DFT results

According to GGA-PBEsol, ordered TiSi0.5Ge0.5 in Pmmm ([001]–[010] shear strain: +2.25%) has a mean nearest-neighbour distance of 2.615 Å, a smallest first-neighbour distance of titanium of 2.615 Å and a distance from titanium to the furthest atom in its first coordination sphere of 2.908 Å.
At the r²SCAN level, ordered Sn1.5Ge1.5N4 in C2 (+1% strain along the [100] axis, no transverse cell relaxation) shows a mean nearest-neighbour distance of 1.891 Å, a smallest first-neighbour distance of tin of 2.019 Å and a distance from tin to the furthest atom in its first coordination sphere of 2.074 Å.
At the GGA-PBEsol level, ordered ScGa0.5Al0.5O3 in P-6m2 (under biaxial strain of -3.6% in the (11-20) plane, other dimensions fixed) shows a mean nearest-neighbour distance of 1.884 Å, a smallest first-neighbour distance of oxygen of 1.798 Å and a distance from oxygen to the furthest atom in its first coordination sphere of 2.089 Å.
According to PBE+D3(BJ), lithium indate (LiInO2) in P4/nmm (under biaxial strain of +1.5% in the (001) plane, other dimensions fixed) has a mean nearest-neighbour distance of 1.996 Å, a smallest first-neighbour distance of indium of 1.981 Å and a distance from indium to the furthest atom in its first coordination sphere of 2.418 Å.
At the r²SCAN level, BaSrF2Cl2 in Imma (+1.5% uniaxial strain along [001], other dimensions held) shows a mean nearest-neighbour distance of 2.758 Å, a smallest first-neighbour distance of chlorine of 3.187 Å and a distance from chlorine to the furthest atom in its first coordination sphere of 3.690 Å.
At the r²SCAN level, C4 Mo1 Ti2 Zr1 in C2/m (under biaxial strain of -1.5% in the (001) plane, other dimensions fixed) shows a mean nearest-neighbour distance of 2.161 Å, a smallest first-neighbour distance of titanium of 2.140 Å and a distance from titanium to the furthest atom in its first coordination sphere of 2.235 Å.
At the GGA-PBE level, stannic oxide (SnO2) in P42/nmc (remark: doubtful) shows a mean nearest-neighbour distance of 2.040 Å and an average of the 4 shortest interatomic distances from the Sn site of 2.040 Å.
At the PBE+D3(BJ) level, ordered InTe0.25Se0.5S0.25 in P3m1 shows a mean nearest-neighbour distance of 2.680 Å, a unit-cell edge length a of 4.073 Å, a unit-cell parameter c of 16.64 Å and an average of the 4 shortest interatomic distances from the In site of 2.711 Å.
At the r²SCAN level, a two-dimensional crystal of iridium dioxide (IrO2) shows a mean nearest-neighbour distance of 2.020 Å, a thickness excluding van der Waals radii of 1.809 Å, a unit-cell edge length a of 3.128 Å and an average of the 6 shortest interatomic distances from the Ir site of 2.020 Å.
According to GGA-PBEsol, ordered CoGe0.25Si0.75 in R3 (under biaxial strain of +3% in the (0001) plane, other dimensions fixed) has a mean nearest-neighbour distance of 2.333 Å, a smallest first-neighbour distance of cobalt of 2.327 Å and a distance from cobalt to the furthest atom in its first coordination sphere of 2.826 Å.
According to GGA-PBEsol, Cd1 S2 Se1 Zn2 in Imm2 (keeping the MgZn2S2Se lattice) has a mean nearest-neighbour distance of 2.353 Å and an average of the 4 shortest interatomic distances from the Cd site of 2.544 Å.
According to GGA-PBE, Ca3 Cd1 F8 in Cmmm (-3% strain along the [001] axis, no transverse cell relaxation) has a mean nearest-neighbour distance of 2.345 Å, a smallest first-neighbour distance of calcium of 2.344 Å and a distance from calcium to the furthest atom in its first coordination sphere of 2.380 Å.
At the PBE+D3(BJ) level, ordered W0.5Mo0.5S1.5Te0.5 in P3m1 (under biaxial strain of +3% in the (0001) plane, other dimensions fixed) shows a mean nearest-neighbour distance of 2.483 Å, a smallest first-neighbour distance of sulfur of 2.426 Å and a distance from sulfur to the furthest atom in its first coordination sphere of 2.445 Å.
At the r²SCAN level, Ta2NbN3 in Imm2 (+2.4% biaxial strain in the (001) plane, other dimensions held) shows a mean nearest-neighbour distance of 2.099 Å, a smallest first-neighbour distance of tantalum of 2.038 Å and a distance from tantalum to the furthest atom in its first coordination sphere of 2.212 Å.
According to r²SCAN, NbAs in I41md (on the lattice of NbP) has a mean nearest-neighbour distance of 2.541 Å and an average of the 6 shortest interatomic distances from the As site of 2.542 Å.
At the GGA-PBE level, O4 Ti1 W1 in Cmmm (+3.6% strain along the [100] axis, no transverse cell relaxation) shows a mean nearest-neighbour distance of 2.023 Å, a smallest first-neighbour distance of oxygen of 2.021 Å and a distance from oxygen to the furthest atom in its first coordination sphere of 2.036 Å.
At the GGA-PBEsol level, La2CdSnO6 in P21/c (+2.4% shear strain between [100] and [010]) shows a mean nearest-neighbour distance of 2.146 Å, a smallest first-neighbour distance of cadmium of 2.180 Å and a distance from cadmium to the furthest atom in its first coordination sphere of 2.406 Å.
According to GGA-PBEsol, Al2 Lu1 O6 Y1 in P-3m1 (keeping the LaYAl2O6 lattice) has a mean nearest-neighbour distance of 1.968 Å and an average of the 6 shortest interatomic distances from the Lu site of 2.276 Å.
At the GGA-PBE level, Bi1 O6 Pb2 Sc1 in Fm-3m (keeping the ScPb2SbO6 lattice) shows a mean nearest-neighbour distance of 2.210 Å and an average of the 6 shortest interatomic distances from the Bi site of 2.058 Å.
At the GGA-PBE level, Ba3 O9 Ti2 Zr1 in Cmmm (+1.6% strain along the [100] axis, no transverse cell relaxation) shows a mean nearest-neighbour distance of 2.186 Å, a smallest first-neighbour distance of oxygen of 1.991 Å and a distance from oxygen to the furthest atom in its first coordination sphere of 2.142 Å.
According to r²SCAN+D3(BJ), In3GaTe2S2 in P3m1 (+1.5% biaxial strain in the (0001) plane, other dimensions held) has a mean nearest-neighbour distance of 2.652 Å, a smallest first-neighbour distance of indium of 2.582 Å and a distance from indium to the furthest atom in its first coordination sphere of 2.794 Å.
According to GGA-PBE, Pb3ZrTi2O9 in P4mm (+3% uniaxial strain along [110], other dimensions held) has a mean nearest-neighbour distance of 2.042 Å, a smallest first-neighbour distance of oxygen of 1.734 Å and a distance from oxygen to the furthest atom in its first coordination sphere of 2.095 Å.
At the GGA-PBEsol level, Ba8As4OH2 in I4/mmm (+1% uniaxial strain along [001], other dimensions held) shows a mean nearest-neighbour distance of 2.817 Å, a smallest first-neighbour distance of barium of 2.505 Å and a distance from barium to the furthest atom in its first coordination sphere of 3.986 Å.
According to GGA-PBEsol, ordered Hf0.5Zr0.5C in R-3m ([1-100]–[11-20] shear strain: +3.38%) has a mean nearest-neighbour distance of 2.291 Å, a smallest first-neighbour distance of carbon of 2.285 Å and a distance from carbon to the furthest atom in its first coordination sphere of 2.353 Å.
At the GGA-PBE level, Mn1 O4 V1 in Pmn21 ([100]–[001] shear strain: +6.75%) shows a mean nearest-neighbour distance of 1.878 Å, a smallest first-neighbour distance of vanadium of 1.866 Å and a distance from vanadium to the furthest atom in its first coordination sphere of 2.001 Å.
According to GGA-PBEsol, a two-dimensional crystal of Se1 Sn1 Te1 has a mean nearest-neighbour distance of 2.800 Å, a thickness excluding van der Waals radii of 3.395 Å, a unit-cell edge length a of 3.914 Å and an average of the 6 shortest interatomic distances from the Sn site of 2.829 Å.
At the r²SCAN level, niobium(IV) oxide (NbO2) in I41/amd (under biaxial strain of -1.5% in the (001) plane, other dimensions fixed) shows a mean nearest-neighbour distance of 1.977 Å, a smallest first-neighbour distance of oxygen of 1.977 Å and a distance from oxygen to the furthest atom in its first coordination sphere of 2.159 Å.
According to LDA, ordered GaP0.4As0.4Sb0.2 in Cm (keeping the In5P2As2Sb lattice) has a mean nearest-neighbour distance of 2.560 Å and an average of the 4 shortest interatomic distances from the Ga site of 2.618 Å.
According to GGA-PBEsol, Ga2 In1 O6 Y1 in P-3m1 (keeping the ScInGa2O6 lattice) has a mean nearest-neighbour distance of 1.967 Å and an average of the 6 shortest interatomic distances from the Y site of 2.195 Å.
According to GGA-PBEsol, ordered Ge0.75Si0.25 in P3m1 ([0001]–[11-20] shear strain: +2.25%) has a mean nearest-neighbour distance of 2.420 Å, a smallest first-neighbour distance of silicon of 2.413 Å and a distance from silicon to the furthest atom in its first coordination sphere of 2.424 Å.
At the GGA-PBE level, As1 O5 Ta1 in Pnma ([100]–[001] shear strain: +3.6%) shows a mean nearest-neighbour distance of 1.762 Å, a smallest first-neighbour distance of tantalum of 1.911 Å and a distance from tantalum to the furthest atom in its first coordination sphere of 2.059 Å.
According to GGA-PBEsol, Ba2 O6 Sn1 Ti1 in P4/mmm (+3% strain along the [100] axis, no transverse cell relaxation) has a mean nearest-neighbour distance of 2.184 Å, a smallest first-neighbour distance of barium of 2.866 Å and a distance from barium to the furthest atom in its first coordination sphere of 2.952 Å.